HfTi3Si4 (Pm) (+1.2% biaxial strain in the (001) plane) was studied in DFT (PBE), where its distance from Si to its farthest first-shell neighbor equals 2.855 angstrom and its out-of-plane strain normal to (001) equals -0.996 %.
A 2D sheet of ordered WSe1.5Te0.5 (uniaxial strain εyy = +3%, y in-plane and ⊥ shortest lattice vector) was studied in HSE06@PBE (remark: doubtful), where its conduction band minimum below the vacuum level equals 3.42 eV.
Within PBE+D3(BJ), INa (#194) is found to have an energy relative to the rock-salt phase of 84.42 meV atom⁻¹.
zinc-blende AsIn (#216) (+2% axial strain along [111] at fixed cross-section) was studied in DFT (r2SCAN), where its energy difference ΔE with respect to the unstrained lattice equals 3.651 meV atom⁻¹ and its tension-positive uniaxial stress equals 2.024 GPa.